Computed values

Calculations on a 2D sheet of InGaSe₂ with PW91 yield an ionization potential (IP) of 5.9 eV.

Calculations on a sheet of W2Se3S with HSE06@PBE (remark: doubtful) yield an ionization potential (IP) of 5.5 eV.

With DFT-PBEsol, we obtain for a 2D sheet of BiSbS₃ (+1.6% equibiaxial in-plane strain) an ionization potential (IP) of 6.3 eV.

With MS2, we obtain for a 2D sheet of WSeTe (+1% equibiaxial in-plane strain) (remark: doubtful) an ionization potential (IP) of 4.8 eV.

Calculations on a sheet of La2GeBr2 with HSE06@PBE yield an ionization potential (IP) of 4.8 eV.

Calculations on a 2D sheet of Pb₂SSe with DFT-PBEsol (remark: doubtful) yield an ionization potential (IP) of 4.5 eV.

Calculations on a 2D sheet of gallium(II) telluride with PW91 yield an ionization potential (IP) of 5.4 eV.

Calculations on a 2D sheet of Ga₂TeSe with r2SCAN+D3(BJ) (remark: doubtful) yield an ionization potential (IP) of 5.6 eV.

With DFT-r2SCAN, we obtain for a 2D sheet of Hf₂SnS₆ an ionization potential (IP) of 6.8 eV.

With DFT-PBE, we obtain for a 2D sheet of WMoO₆ (remark: doubtful) an ionization potential (IP) of 8.2 eV.

Calculations on a 2D sheet of AlB₃N₂P₂ (+1.5% equibiaxial in-plane strain) with DFT-PBEsol (remark: doubtful) yield an ionization potential (IP) of 5.5 eV.

With rev-vdW-DF2, we obtain for a 2D sheet of germanium monoselenide an ionization potential (IP) of 4.5 eV.

Calculations on a sheet of Sc4Te3Se3 with WC yield an ionization potential (IP) of 5.5 eV.

With HSE06@PBE, we obtain for a 2D sheet of In₃Ga₃Se₄Te₂ an ionization potential (IP) of 6.1 eV.

With LDA+SOC, we obtain for a 2D sheet of PtSSe (-2% equibiaxial in-plane strain) (remark: doubtful) an ionization potential (IP) of 6.3 eV.

Calculations on a 2D sheet of molybdenum(IV) sulfide (uniaxially strained by +2% along a shortest lattice vector) with DFT (LDA) yield an ionization potential (IP) of 6.1 eV.